First-principles data

According to PET-MAD-S 1.6 (machine-learned potential), the (11-20) surface of BaPdAg2 in R-3m (9.3 Å film) has a specific surface energy of 0.84 J m⁻².
At the r2SCAN level, the (110) facet of BaGeP2 in I-42d, tetragonal (film thickness 20.3 Å) shows a specific surface energy of 0.49 J m⁻².
According to HSE06, the (100) facet of MgPt2Ni in I4/mmm, tetragonal (film thickness 5.9 Å) (remark: doubtful: it includes the strain energy of another functional's geometry) has a specific surface energy of 1.77 J m⁻².
According to r2SCAN, the (100) facet of SnTe5 in P2/m, monoclinic (film thickness 5.5 Å) has a specific surface energy of 0.21 J m⁻².
According to BEEF-vdW, the (100) facet of La3PAs2 in Immm, orthorhombic (film thickness 8.6 Å) (remark: doubtful: it includes the strain energy of another functional's geometry) has a specific surface energy of 1.14 J m⁻².
At the PET-OMAD-S (machine-learned potential) level, the (11-20) facet of La2Y3 in R-3m, rhombohedral (film thickness 5.4 Å) shows a specific surface energy of 0.84 J m⁻².
Experimentally, Co (β (HCP), P63/mmc) has a mean surface energy of 2.1 J/m². According to LDA, the (0001) facet of hcp cobalt metal in P63/mmc, hexagonal (film thickness 13.9 Å) has a specific surface energy of 2.77 J m⁻².
At the r2SCAN level, the (001) facet of inverse perovskite Ba3GeO in Pnma, orthorhombic (film thickness 11.2 Å) shows a specific surface energy of 0.47 J m⁻².
According to EAM (force field), the (100) facet of Cu8Al in I4/mmm, tetragonal (film thickness 7.6 Å) has a specific surface energy of 1.50 J m⁻².
At the optB86b-vdW level, the (110) facet of WPt4 in I4/m, tetragonal (film thickness 8.8 Å) (remark: doubtful: it includes the strain energy of another functional's geometry) shows a specific surface energy of 2.60 J m⁻².
According to HSE06, the (110) facet of Pd2In in C2/m, monoclinic (film thickness 14.7 Å) (remark: doubtful: it includes the strain energy of another functional's geometry) has a specific surface energy of 1.43 J m⁻².
According to optPBE-vdW, the (110) facet of Sc3RuPt2 in P4/mmm, tetragonal (film thickness 9.3 Å) (remark: doubtful: it includes the strain energy of another functional's geometry) has a specific surface energy of 1.62 J m⁻².
At the optB86b-vdW level, the (100) facet of BaCuAlSi2 in I-4m2, tetragonal (film thickness 6.5 Å) (remark: doubtful: it includes the strain energy of another functional's geometry) shows a specific surface energy of 1.01 J m⁻².
At the HSE06 level, the (100) facet of Zr2ZnAl in I4/mmm, tetragonal (film thickness 6.4 Å) (remark: doubtful: it includes the strain energy of another functional's geometry) shows a specific surface energy of 1.68 J m⁻².
At the MACE-MPA-0 (machine-learned potential) level, the (10-10) surface of MoCr2 in P63/mmc (8.2 Å film) shows a specific surface energy of 2.80 J m⁻².
At the r²SCAN+D3(BJ) level, the (001) facet of AlSiP3 in Pnma, orthorhombic (film thickness 6.1 Å) (remark: doubtful: it includes the strain energy of another functional's geometry) shows a specific surface energy of 0.68 J m⁻².